Calculated properties

compound; space group; system; functional; remark; mean electron mass [electron masses]
TiVO4; P21/m; -; HISS; -; 1.31
KGeH3; P21/m; -; DFT (r2SCAN); -; 0.61
monoclinic lithium calcium bromide (Li2CaBr4); C2/m; -; DFT (PBEsol); -; 0.36
orthorhombic SiP2; Pnma; -; EV93; doubtful; 0.37
Sb2Te2Se3; C2/m; -; SCAN+rVV10; -; 0.17
monoclinic CaPb2O2Cl2; C2/m; atomically thin sheet, number of layers: 2; hybrid DFT (HSE06); -; 0.43
tetragonal rubidium potassium cadmium oxide (RbKCdO2); I4mm; -; SOGGA; -; 0.63
trigonal lead cadmium selenide (Pb2CdSe3); P-3m1; -; DFT-LDA; -; 0.21
MgHgZnCdS4; Cm; -; PBEsol+D3(BJ); -; 0.12
triclinic In6AlGaSe6S2; P1; -; optB88-vdW; -; 0.13
monoclinic Bi2Sb4SeTe8; Cm; atomically thin sheet, number of layers: 2; rev-vdW-DF2; -; 0.09
monoclinic ThPbI2Br4; Cc; -; DFT (r2SCAN); doubtful; 1.25
trigonal HfTi2SiC4; P3m1; -; DFT (r2SCAN); -; 0.67
tetragonal CsKCuBrCl6; I-4m2; -; DFT (r2SCAN); -; 0.35
Al2B4SbPAs4; Cm; -; DFT (r2SCAN); doubtful; 0.35
rhombohedral MgY2GeO6; R-3; -; DFT (PBEsol); -; 0.52